Calculated properties

We ran hybrid DFT (HSE06) on a (010) slab of Fr4RbBr5 (Immm) (7.3 Å film) and found that its surface energy γ is 0.07 J/m².